Computed values

crystal; space group; functional; In 5p orbital occupancy per atom; indium 5p band centre (filled states only, Fermi level at zero) [eV]
In2Pt5Rh; Pbam; r²SCAN; 2.0; -4.57